DFT results

Compound & Case & Functional & Remark & Nuclear quadrupole coupling constant C_Q of ¹⁷O [MHz] \\
\hline
am-InGaZnO4 & O atom (bonded to 1 Ga and 3 Zn; to 1 Ga and 2 Zn without the defect; 2.20 Å from the defect) at an O vacancy (charge +2; the missing O was bonded to 2 In and 2 Zn; nearest metals Zn at 2.0 Å, In at 2.2 Å, In at 2.5 Å, Zn at 2.6 Å and Ga at 3.1 Å) & LAK on r2SCAN geometries & such values missed their lab check; a learned potential made the glass; includes a lasting rearrangement of the glass & 1.78 \\